First-principles data

DFT (r2SCAN) gives rhombohedral PbSc2S (space group R3m, rhombohedral) a mean free path above which phonons carry half of the heat at 300 K (Boltzmann transport, r²SCAN) of 20.5 nm and a four-phonon scattering rate of heat-carrying phonons normalized to their total rate at 300 K (Boltzmann equation, r2SCAN functional) of 13.6 %.

DFT (r2SCAN) predicts that tetragonal Nb4BaO5F (space group P4/mmm, tetragonal) has a mean free path above which phonons carry half of the heat at 300 K (Boltzmann transport, r²SCAN) of 15.6 nm and a four-phonon scattering rate of heat-carrying phonons normalized to their total rate at 300 K (Boltzmann equation, r2SCAN functional) of 13.6 %.

DFT (r2SCAN) predicts that tetragonal GdCsS4 (space group P4/nbm, tetragonal) has a mean free path above which phonons carry half of the heat at 300 K (Boltzmann transport, r²SCAN) of 16.0 nm and a four-phonon scattering rate of heat-carrying phonons normalized to their total rate at 300 K (Boltzmann equation, r2SCAN functional) of 12.0 %.

DFT (r2SCAN) predicts that orthorhombic Ga6La4O15 (space group Ima2, orthorhombic) has a mean free path above which phonons carry half of the heat at 300 K (Boltzmann transport, r²SCAN) of 13.7 nm and a four-phonon scattering rate of heat-carrying phonons normalized to their total rate at 300 K (Boltzmann equation, r2SCAN functional) of 26.6 %.

DFT (r2SCAN) gives Mg3MnTe4 (space group P-4m2) a mean free path above which phonons carry half of the heat at 300 K (Boltzmann transport, r²SCAN) of 176.9 nm, a four-phonon scattering rate of heat-carrying phonons normalized to their total rate at 300 K (Boltzmann equation, r2SCAN functional) of 19.3 % and an increase in κ_L from natural abundance to isotopically pure at 300 K in r2SCAN of 3.37 %.

DFT (r2SCAN) gives ZnIn2SnSb4 (space group I-42m) a mean free path above which phonons carry half of the heat at 300 K (Boltzmann transport, r²SCAN) of 211.7 nm and a four-phonon scattering rate of heat-carrying phonons normalized to their total rate at 300 K (Boltzmann equation, r2SCAN functional) of 16.8 %.

DFT (r2SCAN) gives orthorhombic WYN2 (space group Pnma, orthorhombic) a mean free path above which phonons carry half of the heat at 300 K (Boltzmann transport, r²SCAN) of 53.8 nm and a four-phonon scattering rate of heat-carrying phonons normalized to their total rate at 300 K (Boltzmann equation, r2SCAN functional) of 2.8 %.

DFT (r2SCAN) gives rhombohedral CuGeAsS (space group R3m, rhombohedral) a mean free path above which phonons carry half of the heat at 300 K (Boltzmann transport, r²SCAN) of 180.1 nm and a four-phonon scattering rate of heat-carrying phonons normalized to their total rate at 300 K (Boltzmann equation, r2SCAN functional) of 14.0 %.

DFT (r2SCAN) predicts that BaIrO4 (space group P-1) has a mean free path above which phonons carry half of the heat at 300 K (Boltzmann transport, r²SCAN) of 7.2 nm and a four-phonon scattering rate of heat-carrying phonons normalized to their total rate at 300 K (Boltzmann equation, r2SCAN functional) of 16.5 %.

DFT (r2SCAN) predicts that Cd3MnTe4 (space group Pmm2) has a mean free path above which phonons carry half of the heat at 300 K (Boltzmann transport, r²SCAN) of 204.1 nm, a four-phonon scattering rate of heat-carrying phonons normalized to their total rate at 300 K (Boltzmann equation, r2SCAN functional) of 28.2 % and an increase in κ_L from natural abundance to isotopically pure at 300 K in r2SCAN of 1.05 %.

r²SCAN+rVV10 gives moncheite (PtTe2) a mean free path above which phonons carry half of the heat at 300 K (Boltzmann transport, r²SCAN) of 46.1 nm and a four-phonon scattering rate of heat-carrying phonons normalized to their total rate at 300 K (Boltzmann equation, r2SCAN functional) of 8.1 %.

DFT (r2SCAN) gives rhombohedral Sc2SiTe (space group R-3m, rhombohedral) a mean free path above which phonons carry half of the heat at 300 K (Boltzmann transport, r²SCAN) of 34.3 nm and a four-phonon scattering rate of heat-carrying phonons normalized to their total rate at 300 K (Boltzmann equation, r2SCAN functional) of 7.1 %.

DFT (r2SCAN) gives tetragonal AlY2LiO (space group P4/mmm, tetragonal) a mean free path above which phonons carry half of the heat at 300 K (Boltzmann transport, r²SCAN) of 45.2 nm and a four-phonon scattering rate of heat-carrying phonons normalized to their total rate at 300 K (Boltzmann equation, r2SCAN functional) of 7.6 %.

r²SCAN+rVV10 predicts that tetragonal InGe2Sb (space group I-42d, tetragonal) has a mean free path above which phonons carry half of the heat at 300 K (Boltzmann transport, r²SCAN) of 281.9 nm and a four-phonon scattering rate of heat-carrying phonons normalized to their total rate at 300 K (Boltzmann equation, r2SCAN functional) of 20.0 %.

DFT (r2SCAN) predicts that Mn5CrO8 (space group C2/m) has a mean free path above which phonons carry half of the heat at 300 K (Boltzmann transport, r²SCAN) of 63.6 nm and a four-phonon scattering rate of heat-carrying phonons normalized to their total rate at 300 K (Boltzmann equation, r2SCAN functional) of 4.5 %.

DFT (r2SCAN) gives Pd2InO4 (space group I41/a) a mean free path above which phonons carry half of the heat at 300 K (Boltzmann transport, r²SCAN) of 17.9 nm and a four-phonon scattering rate of heat-carrying phonons normalized to their total rate at 300 K (Boltzmann equation, r2SCAN functional) of 12.6 %.

DFT (r2SCAN) predicts that orthorhombic ZnBi2B2O7 (space group Pba2, orthorhombic) has a mean free path above which phonons carry half of the heat at 300 K (Boltzmann transport, r²SCAN) of 25.8 nm and a four-phonon scattering rate of heat-carrying phonons normalized to their total rate at 300 K (Boltzmann equation, r2SCAN functional) of 15.5 %.

r²SCAN+rVV10 gives orthorhombic In5As3Se3 (space group Pmm2, orthorhombic) a mean free path above which phonons carry half of the heat at 300 K (Boltzmann transport, r²SCAN) of 31.5 nm, an isotopically pure average lattice thermal conductivity at 300 K (r2SCAN, BTE) of 3.18 W/m·K and a four-phonon scattering rate of heat-carrying phonons normalized to their total rate at 300 K (Boltzmann equation, r2SCAN functional) of 32.6 %.

r²SCAN+rVV10 predicts that trigonal SnTe2 (space group P-3m1, trigonal) has a mean free path above which phonons carry half of the heat at 300 K (Boltzmann transport, r²SCAN) of 13.7 nm and a four-phonon scattering rate of heat-carrying phonons normalized to their total rate at 300 K (Boltzmann equation, r2SCAN functional) of 7.0 %.

DFT (r2SCAN) gives rhombohedral Ga2SbP (space group R3m, rhombohedral) a mean free path above which phonons carry half of the heat at 300 K (Boltzmann transport, r²SCAN) of 204.1 nm, a four-phonon scattering rate of heat-carrying phonons normalized to their total rate at 300 K (Boltzmann equation, r2SCAN functional) of 11.4 % and an increase in κ_L from natural abundance to isotopically pure at 300 K in r2SCAN of 2.82 %.

r²SCAN+rVV10 gives monoclinic W3Ba2O10 (space group C2/m, monoclinic) a mean free path above which phonons carry half of the heat at 300 K (Boltzmann transport, r²SCAN) of 31.7 nm and a four-phonon scattering rate of heat-carrying phonons normalized to their total rate at 300 K (Boltzmann equation, r2SCAN functional) of 7.8 %.

r²SCAN+rVV10 predicts that tetragonal Pb2CdBeAs4 (space group I-42m, tetragonal) has a mean free path above which phonons carry half of the heat at 300 K (Boltzmann transport, r²SCAN) of 175.8 nm and a four-phonon scattering rate of heat-carrying phonons normalized to their total rate at 300 K (Boltzmann equation, r2SCAN functional) of 15.8 %.

DFT (r2SCAN) predicts that Ca5VO6 (space group C2/m) has a mean free path above which phonons carry half of the heat at 300 K (Boltzmann transport, r²SCAN) of 70.8 nm and a four-phonon scattering rate of heat-carrying phonons normalized to their total rate at 300 K (Boltzmann equation, r2SCAN functional) of 7.0 %.

r²SCAN+rVV10 gives rhombohedral Bi8Te3 (space group R-3m, rhombohedral) a mean free path above which phonons carry half of the heat at 300 K (Boltzmann transport, r²SCAN) of 16.8 nm and a four-phonon scattering rate of heat-carrying phonons normalized to their total rate at 300 K (Boltzmann equation, r2SCAN functional) of 22.6 %.

DFT (r2SCAN) gives orthorhombic CrSmB4 (space group Pbam, orthorhombic) a mean free path above which phonons carry half of the heat at 300 K (Boltzmann transport, r²SCAN) of 375.5 nm and a four-phonon scattering rate of heat-carrying phonons normalized to their total rate at 300 K (Boltzmann equation, r2SCAN functional) of 1.0 %.

r²SCAN+rVV10 predicts that tetragonal Ga4MnZnS8 (space group P-4, tetragonal) has a mean free path above which phonons carry half of the heat at 300 K (Boltzmann transport, r²SCAN) of 135.9 nm and a four-phonon scattering rate of heat-carrying phonons normalized to their total rate at 300 K (Boltzmann equation, r2SCAN functional) of 8.0 %.

DFT (r2SCAN) gives ScTe2 (space group C2/m) a mean free path above which phonons carry half of the heat at 300 K (Boltzmann transport, r²SCAN) of 27.9 nm and a four-phonon scattering rate of heat-carrying phonons normalized to their total rate at 300 K (Boltzmann equation, r2SCAN functional) of 9.4 %.

r²SCAN+rVV10 gives orthorhombic CdGdCsTe3 (space group Cmcm, orthorhombic) a mean free path above which phonons carry half of the heat at 300 K (Boltzmann transport, r²SCAN) of 15.4 nm and a four-phonon scattering rate of heat-carrying phonons normalized to their total rate at 300 K (Boltzmann equation, r2SCAN functional) of 13.2 %.

DFT (r2SCAN) gives double perovskite OsPr2LiO6 a mean free path above which phonons carry half of the heat at 300 K (Boltzmann transport, r²SCAN) of 36.7 nm and a four-phonon scattering rate of heat-carrying phonons normalized to their total rate at 300 K (Boltzmann equation, r2SCAN functional) of 6.6 %.

DFT (r2SCAN) predicts that trigonal BaGe4O9 (space group P321, trigonal) has a mean free path above which phonons carry half of the heat at 300 K (Boltzmann transport, r²SCAN) of 28.7 nm and a four-phonon scattering rate of heat-carrying phonons normalized to their total rate at 300 K (Boltzmann equation, r2SCAN functional) of 6.9 %.

DFT (r2SCAN) gives orthorhombic Pb3GeO8 (space group Immm, orthorhombic) a mean free path above which phonons carry half of the heat at 300 K (Boltzmann transport, r²SCAN) of 17.7 nm and a four-phonon scattering rate of heat-carrying phonons normalized to their total rate at 300 K (Boltzmann equation, r2SCAN functional) of 11.5 %.

DFT (r2SCAN) predicts that La2SiP (space group Cmcm) has a mean free path above which phonons carry half of the heat at 300 K (Boltzmann transport, r²SCAN) of 65.0 nm and a four-phonon scattering rate of heat-carrying phonons normalized to their total rate at 300 K (Boltzmann equation, r2SCAN functional) of 7.1 %.